| Formula | Symmetry | System | Theory | Remark | Result | experiment |
|---|---|---|---|---|---|---|
| matlockite-type CaFCl | - | under biaxial strain of -1.2% in the (001) plane | GW (G0W0 from LDA) | - | calculated minimum direct energy gap 8.925 eV | - |
| K2H4CoS2O10 | P-1, No. 2 | - | r2SCAN | - | 589 nm reflectivity 5.572 %; real part of the complex refractive index at 589 nm 1.618; k at 589 nm 0.006; real part of the complex refractive index at 193 nm 1.795; k at 193 nm 0.047 | - |
| ordered NaBr0.5I0.5 | P4/mmm, No. 123 | - | r2SCAN | - | ΔE_f -1.74 eV per atom | - |
| YAlN2 | C2/m, No. 12 | - | r²SCAN0 | - | calculated minimum direct energy gap 3.727 eV | - |
| GdCdAsO | P4/nmm, No. 129 | - | r2SCAN | - | net magnetization 1.75 μB per atom | - |
| Sr2CoB2O6 | C2/m, No. 12 | under biaxial strain of +3% in the (001) plane | BEEF-vdW | doubtful: the run may have ended in a false, metastable or unconverged electronic or spin state | density of states N(E) averaged over approximately E_F ± 0.4 eV 0.303 states/eV per atom; degree of spin polarisation around E_F -96.59 % | - |
| L12 PtCu3 | - | ε = +3% along [110], all other strain components zero | LDA (VWN) | - | density of states N(E) averaged over approximately E_F ± 0.2 eV 0.457 states/eV per atom | - |
| KFeO3 | Pm-3m, No. 221 | - | r2SCAN | - | bulk modulus 135 GPa | - |
| ZrGeSi4N8 | I-4, No. 82 | - | GFN1-xTB (tight binding) | - | cell volume per atom 11.2 Å3/atom | - |
| Au6CdAs | Pmm2, No. 25 | - | PBEsol | without LO-TO splitting | highest optical phonon frequency at Γ 151 cm^-1 | - |
| Ni3AgIn5 | I-4m2, No. 119 | - | PBEsol | - | ΔE_f -0.07 eV per atom | - |
| Ta5Nb4 | Fmmm, No. 69 | uniaxially strained by -0.75% along [010] | r²SCAN+SOC | - | density of states N(E) averaged over approximately E_F ± 0.2 eV 1.284 states/eV per atom | - |
| KSeO4 | P-1, No. 2 | - | PBEsol | - | bulk modulus 17 GPa | - |
| Mn2FePb3 | Cmmm, No. 65 | - | LDA | - | VRH Poisson's ratio 0.276; v_L (polycrystal) 4.012 km/s; transverse elastic wave velocity in the polycrystal 2.232 km/s; Debye temperature derived from elastic moduli 280.1 K | - |
| SrAl2P2 | P63/mmc, No. 194 | - | MACE-MPA-0 (machine-learned potential) | - | C44 45.17 GPa; VRH Poisson's ratio 0.242; v_L (polycrystal) 6.540 km/s; transverse elastic wave velocity in the polycrystal 3.813 km/s; Debye temperature derived from elastic moduli 444.0 K | - |
| InGaMgO4 | R3m, No. 160 | - | LDA | - | cell volume per atom 11.4 Å3/atom | - |
| Sc3NiZn2 | P4/mmm | - | PBEsol | - | ΔE_f -0.43 eV per atom | - |
| PbMn2N3 | Cmcm, No. 63 | - | PBEsol | - | density of states N(E) averaged over approximately E_F ± 0.4 eV 0.584 states/eV per atom | - |
| Ga3AlN3P | R3m | Cm order with 50% unlike pairs | r2SCAN | - | cell volume per atom 13.2 Å3/atom | - |
| PbCd2S3 | P3m1 | - | GLLB-SC | - | average electron effective mass 0.38 m_0 | - |
| UPdCu4 | F-43m | - | HSE06 | - | cell volume per atom 14.2 Å3/atom | - |
| LaIrGa2 | Cmcm, No. 63 | - | r2SCAN | - | cell volume per atom 20.9 Å3/atom | - |
| CrRu5Si4 | P4/mmm, No. 123 | - | r2SCAN | not the ground state | density of states N(E) averaged over approximately E_F ± 0.2 eV 0.269 states/eV per atom; Hill shear modulus 118.2 GPa; VRH Young's modulus 308.4 GPa; C11 486.8 GPa; C12 157.3 GPa; C13 155.9 GPa | - |
| Ti2CoCuAl4 | R-3m, No. 166 | under biaxial strain of +0.5% in the (11-20) plane | r2SCAN | - | density of states N(E) averaged over approximately E_F ± 0.2 eV 0.756 states/eV per atom; E_strain 0.252 meV/atom; avg. in-plane stress (+ = tension) 0.621 GPa | - |
| Sc6NiPt3Cu6 | P-6 | at 3 GPa | r2SCAN | - | cell length a 6.547 Å; cell length c 7.046 Å; crystallographic density D_x 8.221 g/cm3; mean NN distance 2.591 Å; shortest Cu–neighbor distance in the first coordination shell 2.482 Å; longest Cu–X distance (X = first-shell neighbor) 3.152 Å | - |
| ErNiO2 | R-3m, No. 166 | - | PBEsol | not the ground state; doubtful: the run may have ended in a false, metastable or unconverged electronic or spin state | density of states N(E) averaged over approximately E_F ± 0.2 eV 2.886 states/eV per atom; mean Fermi velocity ⟨v_F⟩ 0.671 10⁵ m/s; degree of spin polarisation around E_F -16.67 %; largest single-site spin moment (m_max) 2.712 μ_B | - |
| Zr6IrSb2 | P-62m | +2.4% biaxial strain in the (0001) plane, other dimensions held | MACE-MPA-0 (machine-learned potential) | - | E_strain 20.28 meV/atom; avg. in-plane stress (+ = tension) 5.869 GPa | - |
| aluminum arsenate | Cmcm, No. 63 | - | HSE06 | - | crystallographic density D_x 4.351 g/cm3; mean NN distance 1.706 Å; cell length a 5.304 Å; lattice parameter b 7.909 Å; cell length c 6.037 Å; As-site bond length averaged over the 4 nearest neighbours 1.691 Å | AlAsO4 (trigonal, P3121): density = 3.36 g/cm³ (293 K, X-ray density) |
| Hf2ZrN | Cmmm, No. 65 | - | HSE06 | without LO-TO splitting | highest optical phonon frequency at Γ 633 cm^-1 | - |
| AgBi | Cmcm, No. 63 | - | r2SCAN | - | density of states N(E) averaged over approximately E_F ± 0.2 eV 0.438 states/eV per atom; mean Fermi velocity ⟨v_F⟩ 9.749 10⁵ m/s | - |
| Ga2B5As2Sb5 | R3m, No. 160 | - | r2SCAN | - | crystallographic density D_x 5.765 g/cm3; mean NN distance 2.275 Å; cell length a 3.779 Å; cell length c 66.53 Å; B-site bond length averaged over the 4 nearest neighbours 2.277 Å | - |
| PtPd2Cu9 | P4/mmm | - | r²SCAN-L | - | density of states N(E) averaged over approximately E_F ± 0.4 eV 0.408 states/eV per atom | - |